Calculations on Hf3TiO8 in Pmm2 with BLYP yield a hole effective mass (harmonic mean over directions) of 1.587 m_0.
With PET-MAD-S 1.6+D3(BJ) (machine-learned potential), we obtain for ordered Ge0.2Si0.8C in P3m1, trigonal (-0.5% biaxial strain parallel to (0001)) an atomic volume of 10 Å^3/atom.
With DFT (PBEsol), we obtain for WSiC2 in P3m1, trigonal (+0.5% biaxial strain parallel to (0001)) a strain energy of 0.805 meV atom⁻¹ and an average in-plane normal stress (+ tensile, − compressive) of 2.191 GPa.
Calculations on CaPd2 in Fd-3m, cubic (constrained to the BaPd2 lattice) with DFT (PBEsol) yield a ⟨d_NN⟩ of 2.971 Å and a ⟨d_NN⟩ (Ca site, 16-fold coordination) of 3.331 Å.
Calculations on PtSiCSn in P3m1 with MACE-MPA-0 (machine-learned potential) yield a frequency of the lowest Γ-point optical mode (negative values denote imaginary frequencies) of 21.04 1/cm.
With DFT (PBE), we obtain for Mg3BIn in Pm-3m, cubic an E_form of 0.2 eV/atom.
With PBE+D3(BJ), we obtain for As2Te3 in C2/m, monoclinic (under uniaxial strain of +1.6% in the [100] direction) a frequency of the lowest Γ-point optical mode (negative values denote imaginary frequencies) of 46.57 1/cm.
Calculations on InAlAsSb in P3m1, trigonal (+1.5% biaxial strain parallel to (10-10)) with PBE+rVV10L yield a frequency of the lowest Γ-point optical mode (negative values denote imaginary frequencies) of 42.22 1/cm.
With DFT (PBE), we obtain for ordered Sn0.25Si0.75O2 in C2/m, monoclinic a calculated band gap of 3.1 eV.
Calculations on a nanosheet of ZrSeTe with DFT-LDA yield a work function Φ of 5.1 eV.
Calculations on Pd5NiGe3 in Amm2, orthorhombic (-0.8% biaxial strain parallel to (001)) with TPSS yield an atomic volume of 14 Å^3/atom.
With PET-OMat-S (machine-learned potential), we obtain for In6AlP4As3 in R3m (+0.5% uniaxial strain along [0001]) an atomic volume of 27 Å^3/atom.
Calculations on ZrSnH2 in Pmm2, orthorhombic with DFT (PBE) yield an E_form of 0.0 eV/atom.
Calculations on Cr3Se4 in C2/m, monoclinic (ferromagnetically ordered) with HSE06 hybrid DFT yield a net spin moment of 1.4 Bohr magnetons per atom.
Calculations on Cd4SSeTe2 in Pm, monoclinic with r²SCAN+D3(BJ) yield a calculated band gap of 0.5 eV.
With DFT (PBE), we obtain for a nanosheet of GaSe (biaxial strain ε_∥ = +1.2%) a calculated band gap of 1.6 eV.
Calculations on ordered InP0.6As0.4 in I-4m2, tetragonal (under uniaxial strain of +1% in the [100] direction) with DFT (PBE) yield a lattice parameter c of 30.05 Å, a mass per unit volume of 4.877 g cm⁻³, a ⟨d_NN⟩ of 2.610 Å, a smallest first-neighbour distance of phosphorus of 2.595 Å, a longest P–neighbour distance in the first coordination sphere of 2.605 Å and a mean ε_trans of -0.264 %.
With rev-vdW-DF2, we obtain for MoSeTe in P-3m1, trigonal (+1.2% biaxial strain parallel to (0001)) a calculated direct gap E_g,dir of 1.129 eV.
With DFT (PBE), we obtain for InNaO in P4/mmm (+1% biaxial strain in the (001) plane) a DOS within ~0.2 eV of E_F of 0.220 states/eV per atom, a strain energy of 0.841 meV atom⁻¹ and an average in-plane normal stress (+ tensile, − compressive) of 0.797 GPa.
With r2SCAN meta-GGA, we obtain for Ga2NP in P3m1 (+1.2% uniaxial strain along [0001]) a DOS within ~0.2 eV of E_F of 0.068 states/eV per atom, a strain energy of 1.791 meV atom⁻¹ and a uniaxial stress (tension positive) of 3.002 GPa.
Calculations on Ga2Al2Sb3As in C2, monoclinic with DFT-LDA (remark: doubtful: it includes the strain energy of another functional's geometry) yield a configurational energy (Fmm2 ordering taken as zero) of -0.726 meV atom⁻¹.
Calculations on Ta8C5 in R-3m, rhombohedral with PBEsol+SOC yield a DOS within ~0.4 eV of E_F of 0.417 states/eV per atom.
Calculations on pyrochlore Bi2Sn2O7 with DFT (PBEsol) yield a hole effective mass (harmonic mean over directions) of 3.268 m_0.
With MACE-MPA-0 (machine-learned potential), we obtain for HfMoZr2S8 in C2/m, monoclinic (remark: without LO-TO splitting) a highest Γ-point phonon frequency of 318 1/cm.
With DFT (PBEsol), we obtain for LuScSi2O7 in C2 (-3% biaxial strain in the (001) plane) an atomic volume of 12 Å^3/atom.
With r2SCAN meta-GGA, we obtain for TaNb4N5 in Amm2 (+1.6% biaxial strain in the (001) plane) an atomic volume of 11 Å^3/atom.
Calculations on Ca4PSbO in I4mm, tetragonal (ε_biax = +1.6% in the (001) plane, all other strains zero) with HSE06@PBE yield a calculated direct gap E_g,dir of 2.245 eV.
With DFT (PBEsol), we obtain for Ba3ZrTi2O9 in P4mm (+1% biaxial strain in the (001) plane) a unit-cell parameter a of 4.092 Å, a lattice parameter c of 12.02 Å, a mass per unit volume of 6.130 g cm⁻³, a ⟨d_NN⟩ of 2.162 Å, a smallest first-neighbour distance of oxygen of 1.916 Å and a longest O–neighbour distance in the first coordination sphere of 2.116 Å.
With B3LYP, we obtain for CdSnS2 in P-6m2 a calculated band gap of 1.4 eV.
Calculations on a sheet of In3GaSe3S with DFT-LDA yield a calculated direct gap E_g,dir of 1.747 eV.
Calculations on Sr2HfZrO6 in I4/m, tetragonal with revTPSS yield a calculated direct gap E_g,dir of 4.074 eV.
With DFT (PBE), we obtain for TiNb2CN2 in I4mm, tetragonal a ρλ along the c-axis of 23.69 10⁻¹⁶ Ω m².